First-principles data

harmonic transition-state theory on rev-vdW-DF2 gives the reaction Co(CO)4* → Co(CO)3* + CO* on Co/Si-terminated CoSi(100) precovered with 5.1 CH3 per nm² (1.17 nm² cell) (remark: this method missed its lab check on clean surfaces' barriers; a pose with a barely broken bond is lower; an adsorbed state may be short-lived; it may split as it lands; the barrier may be too low, as DFT didn't follow the whole path; no saddle was found on the path; may be too fast, as any rise to the separated fragments isn't counted) a log10 of the forward rate constant in s⁻¹ (200 °C) of 12.4, a log10 of the forward rate constant in s⁻¹ (300 °C) of 12.5 and a log10 of the forward rate constant in s⁻¹ (400 °C) of 12.6.
rev-vdW-DF2 gives *PF3 → *PF2 + *F over Pt(111) (remark: not checked against measurements) a reaction energy (each species adsorbed separately) of 0.99 eV.